Computed values

## a-InGaZnO (In:Ga:Zn = 2:3:1), O atom (neighbours Ga at 1.86 Å (which has 3 O), Zn at 1.89 Å (3 O), In at 2.11 Å (5 O); 2.09 Å from the defect) at an O vacancy holding one H (charge +1; as H on metal; the missing O was bonded to 2 In, 1 Ga and 1 Zn; nearest metals Ga at 1.8 Å, In at 2.1 Å, Zn at 2.5 Å, In at 2.5 Å and In at 3.6 Å)
LAK ΔSCF on r2SCAN geometries results
remark: not checked against measurements; a learned potential made the glass; without the cell's charged background, about 0.2 eV higher per unit of positive charge
O 1s BE shift vs. mean O BE of the defect-free film: 0.28 eV

## TiO2(001) (anatase, hydroxylated, terminal OH at 4.7 nm⁻²), O atom (in C9H21O3Ti; bonded to C and Ti; accepting an H bond from O; one of 3 alike) of the adsorbed product of the step O-H* + Ti(OiPr)4 → O-Ti(OiPr)3* + iPrOH, coverage 0.78 × 10¹⁴ cm⁻²
PBEsol ΔSCF on r2SCAN+rVV10 geometries results
remark: not checked against measurements; the real surface's full reconstruction is left out; the product may have lower forms
core-level O 1s binding-energy shift (relative to O bonded to C and Ti in gaseous Ti(OiPr)4): -0.31 eV

## β-Si3N4 (0001) surface without adsorbates, O atom (in C2H3O; bonded to C, and to Si of the surface) of reacted acetic acid (split into C2H3O (on N and Si) and OH (on Si)), coverage 0.67 × 10¹⁴ cm⁻²
HSE06 ΔSCF on r2SCAN+rVV10 geometries results
remark: not checked against measurements; the surface is metastable, as it has a lower form; other products may be lower; less sure, as electrons probably drifted into a level that the hole pulls down
O 1s binding energy minus that of O bonded to C in gaseous AcOH: 0.77 eV

## O-covered Mo(110) (0.50 ML, threefold sites, 2×1), O atom (in CH3O3S; bonded to S; accepting an H bond from O) of reacted MeSO3H (split into CH3O3S (on Mo) and H (on O)), coverage 0.89 × 10¹⁴ cm⁻²
RPBE ΔSCF on r2SCAN+rVV10 geometries results
remark: not checked against measurements; other products may be lower
core-level O 1s binding-energy shift (relative to O bonded to S in gaseous MeSO3H, after adding the adsorbate-free surface's work function): -1.06 eV

## amorphous In-Ga oxide (In:Ga = 1:1), O atom (neighbours Ga at 1.84 Å (which has 4 O), Ga at 1.88 Å (5 O), In at 2.24 Å (5 O); 3.86 Å from the defect) at an O vacancy (charge +2; the missing O was bonded to 2 In and 1 Ga; nearest metals In at 2.1 Å, In at 2.7 Å, Ga at 3.0 Å, Ga at 3.1 Å and Ga at 3.2 Å)
HSE06 ΔSCF on r2SCAN geometries results
remark: not checked against measurements; a learned potential made the glass; includes a lasting rearrangement of the glass; without the cell's charged background, about 0.2 eV higher per unit of positive charge
O 1s BE shift vs. mean O BE of the defect-free film: -0.02 eV

## amorphous HfO2 on amorphous Al2O3, O atom (bonded to 3 Al at 1.73 to 1.89 Å; 1.8 Å from the defect's centre; 3.1 Å into the amorphous Al2O3 from the interface) at an O vacancy (charge +2; 1.9 Å into the amorphous Al2O3 from the interface) in a stack
PBEsol ΔSCF on HSE06 geometries results
remark: atoms' shifts narrowly missed their lab check; one small model of the interface; includes a wider rearrangement of the stack
defect-induced shift in the O 1s binding energy of the same atom: 0.88 eV
O 1s chemical shift due to initial-state effects, relative to the same atom in the defect-free system: 1.13 eV
screening part of the defect-induced O 1s core-level shift (same atom, with vs. without the defect): -0.25 eV

## low-density a-InGaZnO4 (ρ = 4.75 g/cm³), O atom (of those within 4 Å) whose 1s level changes most at an O vacancy holding one H (charge +1)
LAK ΔSCF on r2SCAN geometries results
remark: not checked against measurements; a learned potential made the glass; without the cell's charged background, about 0.2 eV higher per unit of positive charge; some sites include a lasting rearrangement of the glass
mean shift in O 1s core-electron binding energy (ΔCEBE) across 23 sites, measured from the oxygen average in the defect-free film: 0.29 eV
O 1s chemical shift with respect to the average O 1s binding energy in the defect-free film, lowest of 23 sites: -0.32 eV
maximum ΔEB(O 1s) over 23 sites, referenced to the mean for O in the defect-free film: 0.83 eV
O 1s XPS binding energy shift from the oxygen average of the defect-free film, mean of the 3 sites coordinated to 2 In and 1 Ga: 0.34 eV
mean O 1s core-level binding-energy shift over the 3 sites bonded to 2 In, 1 Ga and 1 Zn (relative to the O mean in the defect-free film): 0.66 eV
O 1s XPS binding energy shift from the oxygen average of the defect-free film, mean of the 3 sites coordinated to 2 In and 1 Zn: 0.14 eV

## amorphous HfO2 film on amorphous InGaZn4O7, O atom (bonded to 3 Zn at 1.92 to 2.22 Å and 1 Hf at 2.17 Å; 3.3 Å from the defect's centre; 1.2 Å into the amorphous InGaZn4O7 from the interface) at an O vacancy with added 2 H (charge +2; 0.1 Å into the amorphous InGaZn4O7 from the interface) in a stack
HSE06 ΔSCF results
remark: atoms' shifts narrowly missed their lab check; one small model of the interface; includes a wider rearrangement of the stack
oxygen 1s binding energy minus its average over the interior of the amorphous InGaZn4O7 lacking the defect: 0.31 eV